isolated slab with 2 metal-atom layers built from bulk P42/nmc HfO2 in the (001) orientation, 3.6 × 3.6 × 5.2 Å cell setting, bare surfaces, lateral lattice parameters relaxed under symmetry constraints, areas from the unrelaxed slab | HSE06 on r2SCAN+rVV10 geometries (remark: not checked against measurements; keeps its phase only while its symmetry is held; the k-mesh can miss a band edge) | VBM depth below the mean vacuum level of the two faces 9.54 eV | χ (mean of both faces) 2.75 eV | calculated VBM–CBM gap (counting any surface states) 6.79 eV
free-standing (110) slab of polar orthorhombic (Pca21) ZrO2 with 8 cation layers, polar axis [001], NH occupying surface O sites at a coverage of 1 per 37 Å² on each face | r2SCAN+rVV10 (remark: the same calculation in HSE06 missed its lab check; sensitive to the arrangement of H; the k-mesh can miss a band edge) | bulk-referenced ionization potential (average of the two surfaces) 6.02 eV